First-principles data

HSE run on monoclinic HfO2(001) on amorphous SiO2, O atom (bonded to 1 Si at 1.71 Å and 2 Hf at 2.10 to 2.12 Å; 2.1 Å from the defect's centre; 0.5 Å into the monoclinic HfO2 from the interface) at an O vacancy (charge +2; 2.6 Å into the monoclinic HfO2 from the interface) in a stack (remark: one small model of the interface) finished: ground-state intrinsic atomic orbital (IAO) charge on the oxygen atom = -0.84 e
r2SCAN+rVV10 run on tetragonal Hf₀.₅Zr₀.₅O₂ (P42/nmc), Hf₁₆Zr₁₆O₆₄ SQS supercell, one configuration, matched to the polar phase's (111) plane at 0% biaxial strain, own lowest-energy orientation finished: average effective coordination number of Hf = 6.6, average bond length l_av of Hf = 2.140 angstrom, average effective coordination number of Zr = 6.6, average bond length l_av of Zr = 2.153 angstrom, average effective coordination number of O = 3.3, average bond length l_av of O = 2.146 angstrom
PBE0-D3(BJ)//ωB97X-D3(BJ) run on gas-phase dissociative electron attachment e⁻ + ZnCl(NMe2) → Zn(NMe2) + Cl⁻ (remark: not checked against measurements) finished: E_th (thermochemical, 0 K) = 1.01 eV
scalar-relativistic LDA run on isolated neutral Ar–Au diatomic system, lowest-lying state found, central collision (b = 0), energy in the centre-of-mass frame (remark: not checked against measurements) finished: turning-point distance for a collision energy of 1000 eV = 0.618 angstrom, turning-point distance for a collision energy of 3000 eV = 0.4347 angstrom
HSE06-D3(BJ) on r2SCAN+rVV10 geometries run on antiparallel bilayer of GaSe-type AlTe on InSe in AbbA AccA stacking, bottom-up stacking notation, uppercase anions, strained into a commensurate 1×1 cell (remark: not checked against measurements; sensitive to the layer spacing, which this method didn't relax) finished: energy relative to AbbA BaaB stacking = 127.67 meV per unit cell
GGA-PBEsol run on otherwise H-covered Si(001)-2×1, band of the antisymmetric Ge-H stretch of GeH3 bonded to Ge (4 modes per cell) at the reacting site after the step Ge2H6(g) → GeH3* + GeH3* (at the two atoms of one dimer (bare Ge and bare Ge)), 2.4 nm² cell (remark: the product may have lower forms) finished: harmonic band position averaged over modes with intensities as weights = 2087 1/cm
optB88-vdW//rev-vdW-DF2 run on (CH₃)₂NNH₂ on the (111) surface of rhodium precovered with 7.9 NH species per nm², in-plane cell area 1.01 nm² (remark: the same calculation in rev-vdW-DF2 missed its lab check on clean surfaces; it binds differently on the clean surface) finished: ΔΔE_ads vs. clean surface (positive = weaker binding) = 0.98 eV
r²SCAN run on wurtzite GaN co-doped with Sr (25% of cation sites) and Zr (25% of cation sites), no applied stress, one SQS realization with cell contents Ga₂₄Sr₁₂Zr₁₂N₄₈ (remark: not checked against measurements) finished: kt² = 10.2 %
RPBE-D3//r2SCAN+rVV10 run on AlMe2(OiPr) adsorbed on α-cristobalite SiO2(101) with 2.4 OSiMe3 and 2.4 OH per nm², non-dissociative adsorption, θ = 0.61 nm⁻² (remark: not checked against measurements; distant slab atoms move, so it may depend on the cell's size; one of several forms of this termination; counts from the monomer, though the vapour can be largely dimers) finished: energy of adsorption, negative when adsorption is favorable = -0.75 eV
r2SCAN+rVV10 run on polar o-phase (Pca21) HfO₂ (101) film with 8 layers of metal ions and vacuum on both sides, polar axis c, in-plane lattice relaxed, with areas as cut, with 1 × (OH⁻ added on the positive face and H⁺ added on the negative face) per 36 Å² cell (remark: not checked against measurements) finished: ⟨d_M–O⟩ for μ_2-O at the positive polar surface = 2.00 angstrom, average Bader charge of 2-fold coordinated O on the positive polar surface = -1.27 e, ⟨d_M–O⟩ for μ_3-O at the positive polar surface = 2.17 angstrom, average Bader charge of 3-fold coordinated O on the positive polar surface = -1.33 e, average bond length of OH coordinated to 2 cations on the positively polarized surface = 2.18 angstrom, mean net charge from Bader analysis of OH with 2 cation neighbours on the polarisation's positive face = -0.69 e
HSE run on zincblende Si₀.₅Ge₀.₅, Zn-on-Si substitution, ordered alloy, lowest-energy configuration for each charge state (remark: not checked against measurements) finished: minimum eigenvalue of the elastic dipole tensor P(q = -1), electron chemical potential at the VBM (positive for a defect that expands the host) = -2.8 eV, intermediate principal value of the elastic dipole tensor (positive = expansive) for charge state -1, Fermi level at the VBM = 4.4 eV, largest elastic dipole eigenvalue at charge -1, Fermi energy at the valence-band maximum (positive if the lattice expands) = 4.4 eV
r2SCAN+rVV10 run on Mn-doped polar orthorhombic ZrO₂ (Pca2₁) with Mn on 6.25% of cation sites and charge-compensating vacancies on 3.12% of O sites, 0 GPa, Zr₃₀Mn₂O₆₂ quasirandom supercell, single configuration, single domain, 1-axis on the long axis, 3-axis on the polarization vector as defined from cubic fluorite (remark: not checked against measurements) finished: piezoelectric strain constant d33 = -1.8 pm/V, piezoelectric strain constant d31 = -1.8 pm/V, piezoelectric strain constant d32 = -3.6 pm/V, piezoelectric strain constant d15 = -2.5 pm/V, piezoelectric strain constant d24 = 8.4 pm/V, piezoelectric strain coefficient d33,f of a laterally clamped film, along c = -3.55 pm/V
HSE06 on r2SCAN geometries run on amorphous InGaZnO4 (cooled at 270 K/ps), O atom (bonded to 1 In and 3 Zn; 2.65 Å from the defect) at interstitial H (charge +1; as a hydroxyl; nearest metals Zn at 2.4 Å, Zn at 2.5 Å, Ga at 2.6 Å, In at 2.8 Å and Zn at 2.8 Å) (remark: such values missed their lab check; a learned potential made the glass; includes a lasting rearrangement of the glass) finished: ¹⁷O C_Q = -3.86 MHz
r²SCAN run on near-interfacial V_O in an amorphous Al₂O₃/InGaZnO₄ bilayer, both layers amorphous, with the Fermi level at the a-InGaZnO₄ VBM and O₂ molecules as reference state, 6.4 Å into a-InGaZnO₄ from interface 1, bonds to 2 indium and 2 zinc (remark: one site in one model; not checked against measurements) finished: ΔH_f (q = 0) = 3.24 eV
transition-state theory on rev-vdW-DF2//r2SCAN+rVV10 run on amorphous TiO₂ surface with an OH density of 4.1 nm⁻², reaction Ru(tmm)(CO)3 → Ru(tmm)(CO)2* + CO (Ru(tmm)(CO)3 = tricarbonyl(trimethylenemethane)ruthenium) at a full inhibitor layer of butanethiol (bound by BuSH + OH* → C4H9S* + H2O; 2.7 per nm²), less one molecule per cell,, 1.46 nm² supercell, gas pressure 10 Pa (remark: not checked against measurements; from a constrained structure, not a true saddle; one patch of a glass that a learned potential made; with estimated vibrations) finished: log10 k_fwd (k_fwd in s⁻¹, adsorbed reactant) at 250 °C = -4.3
r2SCAN+rVV10 on rescaled rev-vdW-DF2 geometries run on interstitial boron just below the platinum (111) surface, energetically most favourable site up to 2.15 Å into the slab, at 2.1 B atoms per square nanometre (remark: the same calculation in rev-vdW-DF2 missed its lab check on pure metals) finished: absorption energy of B relative to BH₃(g) − 3/2 H₂(g) (negative = exothermic) = -2.11 eV, energy referenced to boron adsorbed on the surface = -0.42 eV